Relaxed structures from a DFT study of these cases, among others:
- the reaction HF(g) → HF(surface, split or whole) on hydroxylated α-Al2O3(1-102), with 4.1 terminal OH and 4.1 bridging OH per nm², after adsorbing 0.8 HF per nm²
- the removal of one surface atom as H2O(g) on hydroxylated α-Al2O3(1-102), with 4.1 terminal OH and 4.1 bridging OH per nm², after adsorbing 0.8 HF per nm²
- the reaction HF(g) → HF(surface, split or whole) on hydroxylated α-Al2O3(1-102), with 4.1 terminal OH and 4.1 bridging OH per nm², after adsorbing 1.6 HF per nm²
- the removal of one surface atom as H2O(g) on hydroxylated α-Al2O3(1-102), with 4.1 terminal OH and 4.1 bridging OH per nm², after adsorbing 1.6 HF per nm²
- the reaction HF(g) → HF(surface, split or whole) on hydroxylated α-Al2O3(1-102), with 4.1 terminal OH and 4.1 bridging OH per nm², after adsorbing 3.3 HF per nm²
- the removal of one surface atom as AlF3(g) on hydroxylated α-Al2O3(1-102), with 4.1 terminal OH and 4.1 bridging OH per nm², after adsorbing 3.3 HF per nm²
- the removal of one surface atom as H2O(g) on hydroxylated α-Al2O3(1-102), with 4.1 terminal OH and 4.1 bridging OH per nm², after adsorbing 3.3 HF per nm²
- the reaction HF(g) → HF(surface, split or whole) on hydroxylated α-Al2O3(1-102), with 4.1 terminal OH and 4.1 bridging OH per nm², after adsorbing 4.9 HF per nm²

They can include metastable forms and reference structures, such as a clean host or a free molecule. Learned potentials proposed many of the starting structures, and made any amorphous part.

The surface at one coverage (Al60FH21O100), relaxed in r2SCAN+rVV10 with the first 65 atoms held:
182
Lattice="10.7983 0 0 0.6738 11.2722 0 0 0 33" pbc="T T F"
H 9.309 0.597 2
H 5.128 2.852 2.002
H 0.938 5.106 2
H 7.551 7.364 2.001
H 3.372 9.616 2.002
O 9.184 0.006 2.743
O 5 2.26 2.744
O 0.815 4.515 2.743
O 7.428 6.771 2.744
O 3.245 9.024 2.744
H 6.199 1.309 3.363
H 2.016 3.564 3.362
H 8.631 5.818 3.363
H 4.444 8.073 3.362
H 11.059 10.328 3.363
O 6.59 0.655 4.027
O 2.406 2.909 4.026
O 9.019 5.164 4.027
O 4.834 7.418 4.027
O 0.65 9.673 4.026
O 1.939 0.255 4.116
O 8.552 2.51 4.116
O 4.368 4.764 4.116
O 10.981 7.018 4.116
O 6.796 9.273 4.116
Al 8.48 0.653 4.254
Al 4.296 2.907 4.255
Al 10.91 5.162 4.255
Al 6.725 7.416 4.255
Al 2.541 9.671 4.255
Al 1.013 1.689 4.575
Al 7.627 3.944 4.575
Al 3.443 6.198 4.575
Al 10.056 8.452 4.575
Al 5.872 10.707 4.576
O 10.252 0.896 5.113
O 4.387 1.123 5.067
O 6.068 3.15 5.114
O 0.202 3.378 5.067
O 1.883 5.405 5.114
O 6.816 5.633 5.067
O 8.497 7.659 5.114
O 2.631 7.887 5.067
O 4.312 9.914 5.114
O 9.245 10.141 5.067
Al 2.867 0.288 5.807
Al 9.481 2.543 5.807
Al 5.297 4.797 5.807
Al 1.112 7.052 5.807
Al 7.726 9.306 5.807
Al 6.195 1.466 5.877
Al 2.01 3.721 5.877
Al 8.624 5.976 5.878
Al 4.439 8.23 5.877
Al 11.053 10.484 5.877
O 7.992 1.322 6.22
O 1.82 1.793 6.235
O 3.807 3.576 6.22
O 8.433 4.047 6.235
O 10.421 5.831 6.22
O 4.249 6.301 6.235
O 6.236 8.085 6.22
O 10.862 8.556 6.235
O 2.051 10.34 6.22
O 6.678 10.811 6.236
O 10.095 2.152 7.537
O 5.913 4.409 7.537
O 1.726 6.664 7.536
O 8.337 8.918 7.54
O 4.158 11.172 7.537
O 5.493 1.721 7.558
O 1.306 3.975 7.557
O 7.921 6.23 7.56
O 3.738 8.486 7.556
O 10.349 10.738 7.558
Al 8.585 0.922 7.901
Al 1.105 2.057 7.93
Al 4.404 3.179 7.9
Al 7.721 4.314 7.93
Al 11.013 5.433 7.9
Al 3.535 6.571 7.929
Al 6.837 7.694 7.905
Al 10.142 8.824 7.93
Al 2.648 9.943 7.901
Al 5.968 11.076 7.933
O 7.099 0.092 8.636
O 1.232 0.346 8.611
O 2.913 2.349 8.629
O 7.845 2.602 8.612
O 9.525 4.601 8.633
O 3.661 4.858 8.608
O 5.343 6.859 8.628
O 10.271 7.111 8.61
O 1.157 9.114 8.632
O 6.093 9.368 8.621
Al 3.046 0.637 9.308
Al 6.352 1.77 9.343
Al 9.65 2.888 9.31
Al 2.17 4.026 9.333
Al 5.47 5.148 9.305
Al 8.78 6.283 9.343
Al 1.282 7.401 9.304
Al 4.605 8.534 9.342
Al 7.893 9.658 9.342
Al 11.214 10.786 9.342
O 4.853 0.537 9.709
O 9.452 0.973 9.685
O 0.66 2.795 9.704
O 5.265 3.231 9.679
O 7.275 5.052 9.709
O 1.08 5.481 9.676
O 3.091 7.305 9.699
O 7.694 7.738 9.691
O 9.706 9.561 9.709
O 3.511 9.992 9.679
O 2.323 0.906 10.998
O 6.951 1.383 11.02
O 8.934 3.151 11.008
O 2.764 3.634 11.016
O 4.756 5.413 10.999
O 9.379 5.875 11.024
O 0.562 7.664 10.993
O 5.198 8.139 11.023
O 1.013 10.405 11.029
O 7.212 9.916 11.054
Al 5.489 0.128 11.448
Al 8.736 1.215 11.356
Al 1.28 2.409 11.431
Al 4.557 3.488 11.353
Al 7.882 4.655 11.437
Al 0.385 5.736 11.354
Al 3.708 6.912 11.423
Al 7.01 8.025 11.388
Al 10.282 9.154 11.44
Al 2.816 10.252 11.353
O 4.681 1.812 12.115
O 0.509 4.054 12.121
O 2.93 8.565 12.111
O 9.555 10.828 12.143
O 10.556 1.578 12.191
O 6.366 3.83 12.173
O 2.19 6.08 12.161
O 7.12 6.313 12.16
O 8.795 8.298 12.173
O 4.609 10.591 12.169
Al 1.377 7.765 12.644
Al 3.136 1.008 12.656
Al 9.753 3.263 12.652
Al 5.553 5.518 12.662
Al 8.025 10.035 12.875
Al 11.341 11.043 12.916
Al 6.424 2.054 12.976
Al 2.281 4.299 12.979
Al 8.909 6.54 12.951
Al 4.674 8.806 12.969
O 6.357 0.22 13.121
O 2.206 2.441 13.12
O 8.823 4.688 13.126
O 4.619 6.947 13.121
O 11.245 9.189 13.108
O 8.336 2.055 13.223
O 4.164 4.299 13.209
O 10.796 6.538 13.197
O 6.548 8.794 13.216
O 2.409 11.063 13.209
H 8.643 1.408 13.886
H 4.556 3.645 13.875
H 0.386 5.887 13.865
H 6.838 8.145 13.892
H 2.795 10.407 13.877
F 10.015 0.23 14.474
O 5.746 2.709 14.498
O 1.575 4.941 14.491
O 8.338 7.175 14.549
O 3.974 9.448 14.485
O 8.696 9.725 14.611
H 8.751 8.731 14.767
H 9.567 10.145 14.757
H 5.602 2.102 15.225
H 1.467 4.352 15.238
H 3.833 8.858 15.226
H 8.299 6.559 15.283

The surface at one coverage (Al60F2H22O100), relaxed in r2SCAN+rVV10 with the first 65 atoms held:
184
Lattice="10.7983 0 0 0.6738 11.2722 0 0 0 33" pbc="T T F"
H 9.309 0.597 2
H 5.128 2.852 2.002
H 0.938 5.106 2
H 7.551 7.364 2.001
H 3.372 9.616 2.002
O 9.184 0.006 2.743
O 5 2.26 2.744
O 0.815 4.515 2.743
O 7.428 6.771 2.744
O 3.245 9.024 2.744
H 6.199 1.309 3.363
H 2.016 3.564 3.362
H 8.631 5.818 3.363
H 4.444 8.073 3.362
H 11.059 10.328 3.363
O 6.59 0.655 4.027
O 2.406 2.909 4.026
O 9.019 5.164 4.027
O 4.834 7.418 4.027
O 0.65 9.673 4.026
O 1.939 0.255 4.116
O 8.552 2.51 4.116
O 4.368 4.764 4.116
O 10.981 7.018 4.116
O 6.796 9.273 4.116
Al 8.48 0.653 4.254
Al 4.296 2.907 4.255
Al 10.91 5.162 4.255
Al 6.725 7.416 4.255
Al 2.541 9.671 4.255
Al 1.013 1.689 4.575
Al 7.627 3.944 4.575
Al 3.443 6.198 4.575
Al 10.056 8.452 4.575
Al 5.872 10.707 4.576
O 10.252 0.896 5.113
O 4.387 1.123 5.067
O 6.068 3.15 5.114
O 0.202 3.378 5.067
O 1.883 5.405 5.114
O 6.816 5.633 5.067
O 8.497 7.659 5.114
O 2.631 7.887 5.067
O 4.312 9.914 5.114
O 9.245 10.141 5.067
Al 2.867 0.288 5.807
Al 9.481 2.543 5.807
Al 5.297 4.797 5.807
Al 1.112 7.052 5.807
Al 7.726 9.306 5.807
Al 6.195 1.466 5.877
Al 2.01 3.721 5.877
Al 8.624 5.976 5.878
Al 4.439 8.23 5.877
Al 11.053 10.484 5.877
O 7.992 1.322 6.22
O 1.82 1.793 6.235
O 3.807 3.576 6.22
O 8.433 4.047 6.235
O 10.421 5.831 6.22
O 4.249 6.301 6.235
O 6.236 8.085 6.22
O 10.862 8.556 6.235
O 2.051 10.34 6.22
O 6.678 10.811 6.236
O 10.095 2.153 7.537
O 5.909 4.406 7.54
O 1.727 6.662 7.536
O 8.336 8.916 7.537
O 4.157 11.176 7.54
O 5.494 1.724 7.559
O 1.307 3.973 7.557
O 7.919 6.228 7.557
O 3.739 8.492 7.557
O 10.349 10.74 7.556
Al 8.585 0.921 7.899
Al 1.107 2.054 7.927
Al 4.402 3.178 7.905
Al 7.718 4.313 7.928
Al 11.017 5.43 7.898
Al 3.539 6.571 7.93
Al 6.832 7.69 7.903
Al 10.141 8.823 7.927
Al 2.652 9.953 7.907
Al 5.965 11.079 7.932
O 7.103 0.094 8.637
O 1.232 0.351 8.616
O 2.913 2.351 8.64
O 7.845 2.602 8.612
O 9.527 4.601 8.629
O 3.655 4.855 8.614
O 5.34 6.858 8.626
O 10.273 7.107 8.605
O 1.155 9.114 8.622
O 6.093 9.368 8.62
Al 3.049 0.639 9.34
Al 6.349 1.775 9.344
Al 9.647 2.889 9.303
Al 2.171 4.02 9.34
Al 5.469 5.14 9.308
Al 8.781 6.278 9.334
Al 1.28 7.406 9.297
Al 4.597 8.549 9.337
Al 7.894 9.656 9.333
Al 11.216 10.781 9.334
O 4.867 0.533 9.701
O 9.46 0.974 9.682
O 0.659 2.794 9.699
O 5.257 3.227 9.697
O 7.277 5.049 9.706
O 1.082 5.476 9.677
O 3.09 7.312 9.692
O 7.696 7.731 9.683
O 9.702 9.558 9.7
O 3.504 10.001 9.694
O 2.369 0.93 11.031
O 6.972 1.387 11.022
O 8.945 3.155 11.006
O 4.761 5.422 10.974
O 9.373 5.873 11.021
O 0.554 7.665 10.98
O 5.209 8.134 11.016
O 7.221 9.903 11.048
O 1.001 10.397 11.011
O 2.74 3.609 11.061
Al 0.373 5.734 11.345
Al 5.477 0.104 11.428
Al 8.772 1.205 11.357
Al 1.284 2.373 11.392
Al 4.547 3.476 11.405
Al 7.878 4.661 11.436
Al 3.711 6.904 11.395
Al 7.03 8.006 11.375
Al 10.285 9.167 11.432
Al 2.801 10.308 11.403
O 4.683 1.784 12.111
O 0.533 4.057 12.136
O 2.189 6.108 12.122
O 2.94 8.567 12.119
O 4.654 10.531 12.132
O 9.568 10.828 12.143
O 10.575 1.598 12.203
O 6.392 3.81 12.176
O 7.104 6.303 12.17
O 8.79 8.292 12.17
Al 9.761 3.28 12.642
Al 1.378 7.776 12.617
Al 5.503 5.49 12.669
Al 6.464 2.02 12.846
Al 4.705 8.774 12.85
Al 3.231 0.86 12.88
Al 2.373 4.407 12.916
Al 8.039 10.03 12.863
Al 11.412 11.015 12.936
Al 8.905 6.538 12.956
O 6.375 0.212 13.103
O 8.827 4.692 13.128
O 4.606 6.954 13.107
O 11.229 9.17 13.102
O 2.412 11.03 13.15
O 8.34 2.06 13.223
O 2.193 2.429 13.183
O 4.173 4.293 13.152
O 10.802 6.532 13.187
O 6.54 8.798 13.238
H 0.383 5.876 13.844
H 8.646 1.404 13.879
H 6.835 8.129 13.893
H 1.651 2.274 13.967
H 3.164 10.011 14.101
H 5.028 3.273 14.176
F 10.041 0.241 14.469
F 3.82 0.786 14.532
O 5.692 2.581 14.492
O 1.538 4.792 14.459
O 3.931 9.426 14.473
O 8.347 7.178 14.554
O 8.706 9.732 14.605
H 9.577 10.156 14.746
H 5.111 1.83 14.764
H 8.767 8.74 14.765
H 4.478 10.102 14.907
H 2.059 5.034 15.226
H 8.323 6.565 15.291

The surface at one coverage (Al60F2H22O100), relaxed in r2SCAN+rVV10 with the first 65 atoms held:
184
Lattice="10.7983 0 0 0.6738 11.2722 0 0 0 33" pbc="T T F"
H 9.309 0.597 2
H 5.128 2.852 2.002
H 0.938 5.106 2
H 7.551 7.364 2.001
H 3.372 9.616 2.002
O 9.184 0.006 2.743
O 5 2.26 2.744
O 0.815 4.515 2.743
O 7.428 6.771 2.744
O 3.245 9.024 2.744
H 6.199 1.309 3.363
H 2.016 3.564 3.362
H 8.631 5.818 3.363
H 4.444 8.073 3.362
H 11.059 10.328 3.363
O 6.59 0.655 4.027
O 2.406 2.909 4.026
O 9.019 5.164 4.027
O 4.834 7.418 4.027
O 0.65 9.673 4.026
O 1.939 0.255 4.116
O 8.552 2.51 4.116
O 4.368 4.764 4.116
O 10.981 7.018 4.116
O 6.796 9.273 4.116
Al 8.48 0.653 4.254
Al 4.296 2.907 4.255
Al 10.91 5.162 4.255
Al 6.725 7.416 4.255
Al 2.541 9.671 4.255
Al 1.013 1.689 4.575
Al 7.627 3.944 4.575
Al 3.443 6.198 4.575
Al 10.056 8.452 4.575
Al 5.872 10.707 4.576
O 10.252 0.896 5.113
O 4.387 1.123 5.067
O 6.068 3.15 5.114
O 0.202 3.378 5.067
O 1.883 5.405 5.114
O 6.816 5.633 5.067
O 8.497 7.659 5.114
O 2.631 7.887 5.067
O 4.312 9.914 5.114
O 9.245 10.141 5.067
Al 2.867 0.288 5.807
Al 9.481 2.543 5.807
Al 5.297 4.797 5.807
Al 1.112 7.052 5.807
Al 7.726 9.306 5.807
Al 6.195 1.466 5.877
Al 2.01 3.721 5.877
Al 8.624 5.976 5.878
Al 4.439 8.23 5.877
Al 11.053 10.484 5.877
O 7.992 1.322 6.22
O 1.82 1.793 6.235
O 3.807 3.576 6.22
O 8.433 4.047 6.235
O 10.421 5.831 6.22
O 4.249 6.301 6.235
O 6.236 8.085 6.22
O 10.862 8.556 6.235
O 2.051 10.34 6.22
O 6.678 10.811 6.236
O 10.096 2.153 7.536
O 5.912 4.41 7.535
O 1.723 6.665 7.538
O 8.34 8.919 7.54
O 4.157 11.171 7.537
O 5.492 1.72 7.557
O 1.306 3.975 7.558
O 7.922 6.232 7.559
O 3.737 8.485 7.557
O 10.351 10.738 7.559
Al 8.587 0.922 7.899
Al 1.106 2.057 7.929
Al 4.401 3.178 7.899
Al 7.721 4.316 7.928
Al 11.018 5.439 7.904
Al 3.528 6.572 7.928
Al 6.838 7.695 7.904
Al 10.146 8.822 7.932
Al 2.647 9.94 7.9
Al 5.967 11.073 7.932
O 7.1 0.092 8.635
O 1.231 0.346 8.611
O 2.912 2.347 8.631
O 7.845 2.603 8.608
O 9.526 4.603 8.63
O 3.658 4.858 8.606
O 5.342 6.862 8.629
O 10.274 7.113 8.62
O 1.158 9.112 8.638
O 6.093 9.367 8.62
Al 3.044 0.634 9.308
Al 6.351 1.77 9.335
Al 9.652 2.891 9.304
Al 2.165 4.029 9.335
Al 5.468 5.15 9.299
Al 8.784 6.282 9.344
Al 1.278 7.405 9.335
Al 4.604 8.531 9.343
Al 7.901 9.658 9.34
Al 11.21 10.785 9.343
O 4.851 0.535 9.708
O 9.451 0.975 9.679
O 0.659 2.797 9.708
O 5.264 3.229 9.671
O 7.274 5.052 9.704
O 1.079 5.482 9.684
O 3.092 7.306 9.703
O 7.695 7.738 9.687
O 9.712 9.555 9.713
O 3.513 9.99 9.68
O 2.319 0.899 11.003
O 6.948 1.387 11.013
O 8.935 3.151 11.002
O 2.763 3.623 11.017
O 4.749 5.41 10.987
O 9.381 5.873 11.024
O 0.593 7.659 11.043
O 5.199 8.151 11.03
O 7.21 9.918 11.048
O 1.013 10.414 11.027
Al 8.729 1.22 11.344
Al 4.563 3.485 11.342
Al 2.805 10.237 11.346
Al 5.493 0.131 11.443
Al 1.273 2.403 11.431
Al 7.885 4.652 11.424
Al 0.402 5.768 11.377
Al 3.67 6.896 11.428
Al 7.019 8.029 11.378
Al 10.31 9.128 11.449
O 4.684 1.812 12.107
O 7.115 6.314 12.143
O 2.935 8.575 12.127
O 9.543 10.84 12.128
O 10.552 1.582 12.184
O 6.37 3.828 12.159
O 0.51 4.058 12.152
O 2.185 6.042 12.159
O 8.79 8.298 12.166
O 4.608 10.596 12.183
Al 3.144 1.011 12.643
Al 9.745 3.265 12.65
Al 5.554 5.513 12.642
Al 2.298 4.286 12.944
Al 8.879 6.539 12.935
Al 1.411 7.774 12.855
Al 4.698 8.789 12.898
Al 8.03 10.037 12.865
Al 11.305 11.053 12.902
Al 6.428 2.054 12.969
O 6.357 0.221 13.117
O 2.21 2.434 13.122
O 8.807 4.684 13.123
O 4.617 6.933 13.104
O 11.212 9.224 13.103
O 8.334 2.057 13.22
O 4.178 4.288 13.193
O 10.748 6.525 13.2
O 6.547 8.798 13.212
O 2.392 11.078 13.22
H 8.647 1.406 13.878
H 4.568 3.636 13.862
H 11.044 5.877 13.876
H 6.834 8.149 13.892
H 2.69 10.433 13.89
F 10 0.258 14.465
O 5.746 2.705 14.492
O 1.72 4.919 14.541
O 8.305 7.17 14.536
F 4.054 9.244 14.463
O 2.074 7.476 14.598
O 8.693 9.722 14.605
H 2.938 7.913 14.75
H 9.572 10.126 14.749
H 2.143 6.486 14.757
H 8.737 8.729 14.761
H 5.616 2.099 15.222
H 1.701 4.305 15.277
H 8.245 6.553 15.267

The surface at one coverage (Al60F4H24O100), relaxed in r2SCAN+rVV10 with the first 65 atoms held:
188
Lattice="10.7983 0 0 0.6738 11.2722 0 0 0 33" pbc="T T F"
H 9.309 0.597 2
H 5.128 2.852 2.002
H 0.938 5.106 2
H 7.551 7.364 2.001
H 3.372 9.616 2.002
O 9.184 0.006 2.743
O 5 2.26 2.744
O 0.815 4.515 2.743
O 7.428 6.771 2.744
O 3.245 9.024 2.744
H 6.199 1.309 3.363
H 2.016 3.564 3.362
H 8.631 5.818 3.363
H 4.444 8.073 3.362
H 11.059 10.328 3.363
O 6.59 0.655 4.027
O 2.406 2.909 4.026
O 9.019 5.164 4.027
O 4.834 7.418 4.027
O 0.65 9.673 4.026
O 1.939 0.255 4.116
O 8.552 2.51 4.116
O 4.368 4.764 4.116
O 10.981 7.018 4.116
O 6.796 9.273 4.116
Al 8.48 0.653 4.254
Al 4.296 2.907 4.255
Al 10.91 5.162 4.255
Al 6.725 7.416 4.255
Al 2.541 9.671 4.255
Al 1.013 1.689 4.575
Al 7.627 3.944 4.575
Al 3.443 6.198 4.575
Al 10.056 8.452 4.575
Al 5.872 10.707 4.576
O 10.252 0.896 5.113
O 4.387 1.123 5.067
O 6.068 3.15 5.114
O 0.202 3.378 5.067
O 1.883 5.405 5.114
O 6.816 5.633 5.067
O 8.497 7.659 5.114
O 2.631 7.887 5.067
O 4.312 9.914 5.114
O 9.245 10.141 5.067
Al 2.867 0.288 5.807
Al 9.481 2.543 5.807
Al 5.297 4.797 5.807
Al 1.112 7.052 5.807
Al 7.726 9.306 5.807
Al 6.195 1.466 5.877
Al 2.01 3.721 5.877
Al 8.624 5.976 5.878
Al 4.439 8.23 5.877
Al 11.053 10.484 5.877
O 7.992 1.322 6.22
O 1.82 1.793 6.235
O 3.807 3.576 6.22
O 8.433 4.047 6.235
O 10.421 5.831 6.22
O 4.249 6.301 6.235
O 6.236 8.085 6.22
O 10.862 8.556 6.235
O 2.051 10.34 6.22
O 6.678 10.811 6.236
O 10.098 2.157 7.537
O 5.907 4.41 7.534
O 1.723 6.666 7.536
O 8.333 8.918 7.537
O 4.155 11.169 7.54
O 5.495 1.722 7.558
O 1.314 3.979 7.558
O 7.916 6.231 7.553
O 3.737 8.482 7.557
O 10.352 10.742 7.554
Al 8.591 0.928 7.904
Al 1.11 2.056 7.931
Al 4.407 3.179 7.902
Al 7.712 4.3 7.918
Al 11.023 5.436 7.904
Al 3.53 6.571 7.923
Al 6.829 7.696 7.903
Al 10.143 8.828 7.923
Al 2.652 9.945 7.903
Al 5.962 11.077 7.933
O 7.1 0.092 8.631
O 1.234 0.345 8.621
O 2.919 2.347 8.631
O 7.847 2.603 8.623
O 9.524 4.6 8.623
O 3.665 4.866 8.622
O 5.341 6.863 8.645
O 10.269 7.115 8.611
O 1.157 9.117 8.63
O 6.083 9.362 8.626
Al 3.046 0.637 9.337
Al 6.351 1.762 9.345
Al 9.665 2.894 9.329
Al 2.169 4.029 9.336
Al 5.455 5.153 9.329
Al 8.775 6.277 9.297
Al 1.276 7.408 9.325
Al 4.594 8.53 9.35
Al 7.889 9.661 9.332
Al 11.216 10.79 9.337
O 4.857 0.535 9.706
O 9.458 0.977 9.678
O 0.676 2.791 9.696
O 5.273 3.236 9.679
O 7.269 5.045 9.68
O 1.083 5.49 9.686
O 3.094 7.298 9.693
O 7.687 7.727 9.68
O 9.705 9.56 9.682
O 3.506 9.978 9.687
O 2.334 0.879 11.023
O 6.962 1.375 11.018
O 2.793 3.64 11.002
O 9.375 5.813 10.974
O 0.611 7.688 11.013
O 7.19 9.897 11.03
O 8.974 3.152 11.053
O 4.812 5.429 11.072
O 5.16 8.105 11.08
O 0.993 10.366 11.051
Al 7.869 4.572 11.336
Al 5.483 0.113 11.443
Al 8.753 1.251 11.359
Al 1.292 2.361 11.412
Al 4.59 3.49 11.364
Al 0.428 5.762 11.402
Al 3.676 6.878 11.385
Al 6.994 8.04 11.369
Al 10.322 9.15 11.368
Al 2.805 10.258 11.37
O 10.556 1.558 12.141
O 4.701 1.811 12.118
O 6.41 3.788 12.139
O 0.517 4.061 12.101
O 7.17 6.352 12.146
O 8.807 8.313 12.096
O 4.6 10.578 12.14
O 9.566 10.831 12.103
O 2.231 6.02 12.163
O 2.909 8.548 12.158
Al 9.026 6.586 12.597
Al 3.177 1.006 12.841
Al 2.293 4.239 12.85
Al 6.438 2.002 12.941
Al 9.889 3.195 12.886
Al 5.703 5.426 12.858
Al 1.39 7.635 12.918
Al 4.656 8.898 12.895
Al 8.079 10.024 12.915
Al 11.294 11.136 12.9
O 6.367 0.178 13.107
O 2.168 2.442 13.062
O 8.75 4.726 13.135
O 10.709 6.542 13.088
O 8.32 2.057 13.237
O 4.159 4.281 13.204
O 4.59 6.929 13.217
O 6.519 8.786 13.174
O 11.16 9.194 13.201
O 2.343 11.025 13.18
H 10.383 9.118 13.846
H 8.637 1.436 13.928
H 4.486 3.621 13.875
H 8.092 4.641 13.852
H 3.928 6.764 13.911
H 2.652 10.415 13.886
H 6.727 8.315 13.992
F 10.009 0.297 14.444
F 6.421 5.27 14.427
O 8.834 9.431 14.43
O 5.693 2.498 14.512
F 10.415 3.222 14.522
F 2.119 7.367 14.487
O 4.152 9.432 14.53
O 3.79 0.751 14.591
O 1.741 4.662 14.601
H 4.604 1.291 14.799
H 0.907 4.14 14.767
H 1.567 5.609 14.759
H 4.574 11.064 14.814
H 6.151 3.067 15.135
H 3.691 8.828 15.117
H 9.003 10.063 15.133

The surface at one coverage (Al60F4H24O100), relaxed in r2SCAN+rVV10 with the first 65 atoms held:
188
Lattice="10.7983 0 0 0.6738 11.2722 0 0 0 33" pbc="T T F"
H 9.309 0.597 2
H 5.128 2.852 2.002
H 0.938 5.106 2
H 7.551 7.364 2.001
H 3.372 9.616 2.002
O 9.184 0.006 2.743
O 5 2.26 2.744
O 0.815 4.515 2.743
O 7.428 6.771 2.744
O 3.245 9.024 2.744
H 6.199 1.309 3.363
H 2.016 3.564 3.362
H 8.631 5.818 3.363
H 4.444 8.073 3.362
H 11.059 10.328 3.363
O 6.59 0.655 4.027
O 2.406 2.909 4.026
O 9.019 5.164 4.027
O 4.834 7.418 4.027
O 0.65 9.673 4.026
O 1.939 0.255 4.116
O 8.552 2.51 4.116
O 4.368 4.764 4.116
O 10.981 7.018 4.116
O 6.796 9.273 4.116
Al 8.48 0.653 4.254
Al 4.296 2.907 4.255
Al 10.91 5.162 4.255
Al 6.725 7.416 4.255
Al 2.541 9.671 4.255
Al 1.013 1.689 4.575
Al 7.627 3.944 4.575
Al 3.443 6.198 4.575
Al 10.056 8.452 4.575
Al 5.872 10.707 4.576
O 10.252 0.896 5.113
O 4.387 1.123 5.067
O 6.068 3.15 5.114
O 0.202 3.378 5.067
O 1.883 5.405 5.114
O 6.816 5.633 5.067
O 8.497 7.659 5.114
O 2.631 7.887 5.067
O 4.312 9.914 5.114
O 9.245 10.141 5.067
Al 2.867 0.288 5.807
Al 9.481 2.543 5.807
Al 5.297 4.797 5.807
Al 1.112 7.052 5.807
Al 7.726 9.306 5.807
Al 6.195 1.466 5.877
Al 2.01 3.721 5.877
Al 8.624 5.976 5.878
Al 4.439 8.23 5.877
Al 11.053 10.484 5.877
O 7.992 1.322 6.22
O 1.82 1.793 6.235
O 3.807 3.576 6.22
O 8.433 4.047 6.235
O 10.421 5.831 6.22
O 4.249 6.301 6.235
O 6.236 8.085 6.22
O 10.862 8.556 6.235
O 2.051 10.34 6.22
O 6.678 10.811 6.236
O 10.092 2.156 7.536
O 5.911 4.411 7.537
O 1.725 6.665 7.538
O 8.34 8.918 7.538
O 4.158 11.173 7.534
O 5.493 1.721 7.558
O 1.307 3.976 7.556
O 7.922 6.23 7.559
O 3.737 8.483 7.556
O 10.349 10.738 7.558
Al 8.588 0.928 7.902
Al 1.099 2.06 7.926
Al 4.408 3.185 7.902
Al 7.718 4.315 7.929
Al 11.018 5.437 7.903
Al 3.532 6.567 7.929
Al 6.838 7.692 7.902
Al 10.146 8.819 7.93
Al 2.646 9.939 7.897
Al 5.969 11.074 7.93
O 7.098 0.093 8.635
O 1.229 0.347 8.606
O 2.912 2.351 8.628
O 7.844 2.605 8.617
O 9.526 4.604 8.635
O 3.662 4.859 8.616
O 5.345 6.86 8.634
O 10.274 7.112 8.619
O 1.158 9.111 8.636
O 6.092 9.367 8.618
Al 3.043 0.639 9.295
Al 6.35 1.771 9.339
Al 9.645 2.897 9.328
Al 2.17 4.025 9.333
Al 5.471 5.153 9.328
Al 8.78 6.277 9.343
Al 1.283 7.402 9.331
Al 4.601 8.528 9.336
Al 7.899 9.658 9.333
Al 11.205 10.788 9.333
O 4.848 0.536 9.709
O 9.448 0.974 9.677
O 0.659 2.797 9.699
O 5.264 3.229 9.675
O 7.28 5.046 9.71
O 1.082 5.481 9.677
O 3.096 7.3 9.706
O 7.694 7.738 9.679
O 9.709 9.556 9.71
O 3.512 9.99 9.667
O 2.313 0.896 10.985
O 6.947 1.376 11.017
O 8.957 3.146 11.041
O 2.766 3.629 11.019
O 4.777 5.404 11.034
O 9.383 5.889 11.023
O 0.588 7.656 11.04
O 5.195 8.16 11.022
O 7.205 9.911 11.045
O 1.009 10.402 11.017
Al 2.804 10.236 11.323
Al 5.485 0.121 11.433
Al 8.752 1.247 11.358
Al 1.237 2.386 11.414
Al 4.589 3.519 11.356
Al 7.876 4.616 11.437
Al 0.396 5.755 11.358
Al 3.703 6.872 11.431
Al 7.002 8.014 11.359
Al 10.308 9.129 11.437
O 4.678 1.817 12.125
O 0.505 4.065 12.13
O 7.111 6.334 12.135
O 2.925 8.586 12.108
O 9.545 10.84 12.137
O 10.549 1.544 12.154
O 6.357 3.792 12.153
O 2.178 6.049 12.157
O 8.786 8.311 12.157
O 4.602 10.598 12.169
Al 3.133 1.012 12.62
Al 9.775 3.263 12.824
Al 5.599 5.523 12.843
Al 1.414 7.769 12.819
Al 8.027 10.028 12.835
Al 6.429 2.036 12.917
Al 2.277 4.272 12.857
Al 8.875 6.538 12.857
Al 4.676 8.795 12.875
Al 11.319 11.046 12.862
O 6.349 0.204 13.117
O 2.184 2.422 13.101
O 8.774 4.708 13.108
O 4.583 6.963 13.097
O 11.215 9.221 13.103
O 8.306 2.033 13.203
O 4.117 4.285 13.2
O 10.732 6.546 13.2
O 6.53 8.81 13.218
O 2.395 11.079 13.206
H 8.554 1.386 13.882
H 4.398 3.625 13.871
H 10.968 5.919 13.901
H 6.757 8.164 13.905
H 2.701 10.429 13.867
F 4.02 9.262 14.45
F 10.094 0.284 14.474
O 5.858 2.669 14.527
F 1.699 4.752 14.469
F 8.35 7.059 14.471
O 10.476 2.967 14.591
O 6.267 5.188 14.59
O 2.102 7.495 14.586
O 8.725 9.7 14.596
H 10.631 2.012 14.735
H 0.528 3.436 14.728
H 6.248 4.183 14.738
H 7.185 5.488 14.704
H 2.331 6.559 14.731
H 2.921 8.032 14.72
H 8.813 8.73 14.731
H 9.612 10.092 14.716
H 5.818 2.05 15.258
